RPBE gives diffusion of the pair of substitutional Ru and a vacancy on Al sites along the Σ5 (310)[001] symmetric tilt grain boundary in CsCl-type IrAl (remark: not checked against measurements; not relaxed in its magnetic state) a segregation energy from the same defect in bulk IrAl (negative if bound) of -0.75 eV.